Simulation summary

Compound & Symmetry & Method & Electron density of states mass [m_e] & Effective density of conduction states at 300 K [per cm³] & Distance to the next conduction band of its spin [eV] & Hole mass [m_e] & Hole density of states mass [m_e] & Effective density of valence states at 300 K [per cm³] \\
\hline
Na2YMoF8 & P2/m & r2SCAN+U & 9.4 & 7.3e+20 & 0.28 & 17 & 20 & 2.2e+21 \\